Fr4OCl2 (space group I4/mmm), (100) surface, 8.7 Å film
functional: N12
electron affinity (EA): 1.64 eV

trigonal Pb3Se2Te (space group P-3m1)
functional: PET-OMat-S (machine-learned potential)
volume per atom: 31.8 Å³ per atom

GaBAl3N5 (space group Cm)
functional: PET-OMat-S (machine-learned potential)
formation energy: -1.06 eV per atom

tetragonal GaRh2V (space group P4/mmm)
functional: r2SCAN-L
density of states within about 0.2 eV of the Fermi energy: 0.667 states/eV per atom
avg. Fermi velocity vF: 4.445 10⁵ m/s